DFT results

hydroxylated monoclinic HfO2(001), with 7.6 bridging OH per nm², etch step *Hf + *OH + HF(g) + HF(g) → *Hf-F + HF(g) + H2O(g) (HF turning OH into H2O, with a second HF as the proton's relay), 1.06 nm² cell / HSE06-D3(BJ)//r2SCAN+rVV10 (remark: not checked against measurements; a better way to the gas may need less) / desorption energy (E_des) of both product molecules 1.83 eV